Computed values

* AlPTe$_2$Se$_2$ (P1, #1): DFT-HSE06 polycrystalline shear modulus in the Voigt-Reuss-Hill approximation 11.33 GPa, Young's modulus (Voigt–Reuss–Hill average) 27.73 GPa, ν$_{VRH}$ 0.224, aggregate compressional wave velocity V$_P$ 2.746 km s⁻¹, transverse wave speed c$_T$ in a polycrystalline solid 1.637 km s⁻¹, Θ$_D$ (elastic) 172.0 K
* AgP$_2$F$_{12}$ (P-1, #2): rVV10 polycrystalline shear modulus in the Voigt-Reuss-Hill approximation 7.95 GPa, Young's modulus (Voigt–Reuss–Hill average) 20.97 GPa, ν$_{VRH}$ 0.320
* Nb$_3$Mo$_2$CrC$_2$N$_4$ (Cm, #8): PET-OMat-S (machine-learned potential) polycrystalline shear modulus in the Voigt-Reuss-Hill approximation 161.5 GPa, Young's modulus (Voigt–Reuss–Hill average) 405.4 GPa, highest Γ-point phonon frequency of the simulation cell 671.1 1/cm, alloy formation enthalpy from the C2/m parent compounds Nb$_3$Mo$_2$CrN$_6$ and Nb$_3$Mo$_2$CrC$_6$ -11.49 meV atom⁻¹, ν$_{VRH}$ 0.255, aggregate compressional wave velocity V$_P$ 7.917 km s⁻¹
* Rh$_{12}$Ti$_3$Al (Fmm2, #42): PET-MAD-S 1.6 (machine-learned potential) polycrystalline shear modulus in the Voigt-Reuss-Hill approximation 93.45 GPa, Young's modulus (Voigt–Reuss–Hill average) 245.2 GPa, highest Γ-point phonon frequency of the simulation cell 269.8 1/cm, alloy formation enthalpy from the Pmmn parent compounds Rh$_3$Al and Rh$_3$Ti -4.476 meV atom⁻¹, ν$_{VRH}$ 0.312, aggregate compressional wave velocity V$_P$ 5.731 km s⁻¹
* YScSn (P4/nmm, #129): SevenNet-0 (machine-learned potential) polycrystalline shear modulus in the Voigt-Reuss-Hill approximation 15.71 GPa, Young's modulus (Voigt–Reuss–Hill average) 43.77 GPa, stiffness matrix element C11 76.76 GPa, stiffness matrix element C12 60.08 GPa, stiffness matrix element C13 57.56 GPa, stiffness matrix element C33 120.7 GPa
* Ag$_2$Au$_6$Al (Immm, #71): PET-OMAD-S (machine-learned potential) polycrystalline shear modulus in the Voigt-Reuss-Hill approximation 26.12 GPa, Young's modulus (Voigt–Reuss–Hill average) 73.85 GPa, highest Γ-point phonon frequency of the simulation cell 191.3 1/cm, ν$_{VRH}$ 0.413, aggregate compressional wave velocity V$_P$ 3.349 km s⁻¹, transverse wave speed c$_T$ in a polycrystalline solid 1.286 km s⁻¹
* Ti$_4$Cu$_3$PtAl$_8$ (I4/mmm, #139): MACE-MPA-0 (machine-learned potential) (remark: doubtful: it relaxed to a cell whose proportions differ from the given one's by over 8%) polycrystalline shear modulus in the Voigt-Reuss-Hill approximation 65.12 GPa, Young's modulus (Voigt–Reuss–Hill average) 168.1 GPa, highest Γ-point phonon frequency of the simulation cell 309.5 1/cm, alloy formation enthalpy from the P4/mmm parent compounds TiCuAl$_2$ and TiPtAl$_2$ -15.30 meV atom⁻¹, ν$_{VRH}$ 0.290, aggregate compressional wave velocity V$_P$ 6.283 km s⁻¹
* ZrPt$_4$Pd (Cmcm, #63): EAM (force field) polycrystalline shear modulus in the Voigt-Reuss-Hill approximation 20.68 GPa, Young's modulus (Voigt–Reuss–Hill average) 59.73 GPa, ν$_{VRH}$ 0.444, aggregate compressional wave velocity V$_P$ 3.535 km s⁻¹, transverse wave speed c$_T$ in a polycrystalline solid 1.121 km s⁻¹, Θ$_D$ (elastic) 149.4 K
* CsRbK4O2Cl2 (P4/m): DFT-HSE06 polycrystalline shear modulus in the Voigt-Reuss-Hill approximation 11.57 GPa, Young's modulus (Voigt–Reuss–Hill average) 31.32 GPa, ν$_{VRH}$ 0.354, aggregate compressional wave velocity V$_P$ 4.362 km s⁻¹, transverse wave speed c$_T$ in a polycrystalline solid 2.074 km s⁻¹, Θ$_D$ (elastic) 224.8 K
* ordered BaSn$_{0.75}$Ge$_{2.25}$ (Cm, #8): MACE-MPA-0 (machine-learned potential) polycrystalline shear modulus in the Voigt-Reuss-Hill approximation 18.80 GPa, Young's modulus (Voigt–Reuss–Hill average) 48.94 GPa, highest Γ-point phonon frequency of the simulation cell 177.8 1/cm, alloy formation enthalpy from the I4/mmm parent compounds BaGe$_3$ and BaSn$_3$ -3.622 meV atom⁻¹, ν$_{VRH}$ 0.302, aggregate compressional wave velocity V$_P$ 3.327 km s⁻¹
* Cu$_3$SbTeSe$_3$ (Cm, #8): PET-OMAD-S (machine-learned potential) polycrystalline shear modulus in the Voigt-Reuss-Hill approximation 17.97 GPa, Young's modulus (Voigt–Reuss–Hill average) 49.18 GPa, highest Γ-point phonon frequency of the simulation cell 206.0 1/cm, alloy formation enthalpy from the I-42m parent compounds Cu$_3$SbSe$_4$ and Cu$_3$SbTe$_4$ 4.245 meV atom⁻¹, ν$_{VRH}$ 0.369, aggregate compressional wave velocity V$_P$ 3.791 km s⁻¹
* ZrTi$_3$MoC$_4$ (Cm, #8): MACE-MPA-0 (machine-learned potential) polycrystalline shear modulus in the Voigt-Reuss-Hill approximation 141.2 GPa, Young's modulus (Voigt–Reuss–Hill average) 349.4 GPa, highest Γ-point phonon frequency of the simulation cell 693.9 1/cm, alloy formation enthalpy from the I4/m parent compounds Ti$_4$MoC$_4$ and Zr$_4$MoC$_4$ 39.85 meV atom⁻¹, ν$_{VRH}$ 0.237, aggregate compressional wave velocity V$_P$ 8.345 km s⁻¹
* Cu$_2$SnSiF$_{12}$ (P-1, #2): SevenNet-l3i5 (machine-learned potential) polycrystalline shear modulus in the Voigt-Reuss-Hill approximation 15.48 GPa, Young's modulus (Voigt–Reuss–Hill average) 39.23 GPa, highest Γ-point phonon frequency of the simulation cell 716.9 1/cm, alloy formation enthalpy from the P-1 parent compounds CuSiF$_6$ and CuSnF$_6$ 10.06 meV atom⁻¹, ν$_{VRH}$ 0.267, aggregate compressional wave velocity V$_P$ 3.463 km s⁻¹
* V$_8$Pd (I4/mmm, #139): PET-OMat-S (machine-learned potential) polycrystalline shear modulus in the Voigt-Reuss-Hill approximation 49.58 GPa, Young's modulus (Voigt–Reuss–Hill average) 136.1 GPa, stiffness matrix element C11 265.6 GPa, stiffness matrix element C12 124.5 GPa, stiffness matrix element C13 139.6 GPa, stiffness matrix element C33 254.4 GPa
* Mg$_3$Al$_2$SiO$_8$ (Cm, #8): MACE-MPA-0+D3(BJ) (machine-learned potential) polycrystalline shear modulus in the Voigt-Reuss-Hill approximation 59.80 GPa, Young's modulus (Voigt–Reuss–Hill average) 159.6 GPa, highest Γ-point phonon frequency of the simulation cell 982.8 1/cm, ν$_{VRH}$ 0.335, aggregate compressional wave velocity V$_P$ 8.492 km s⁻¹, transverse wave speed c$_T$ in a polycrystalline solid 4.235 km s⁻¹
* Co$_2$NiPt$_3$Cu$_8$ (C2, #5): EAM (force field) polycrystalline shear modulus in the Voigt-Reuss-Hill approximation 55.55 GPa, Young's modulus (Voigt–Reuss–Hill average) 149.9 GPa, highest Γ-point phonon frequency of the simulation cell 288.3 1/cm, alloy formation enthalpy from the Immm parent compounds CoPt$_2$Cu$_4$ and CoNi$_2$Cu$_4$ -0.154 meV atom⁻¹, ν$_{VRH}$ 0.350, aggregate compressional wave velocity V$_P$ 4.330 km s⁻¹